| compound | symmetry | theory | calculated band gap [eV] |
|---|---|---|---|
| RuY | P6₃/mmc, no. 194 | LDA | 0.00 |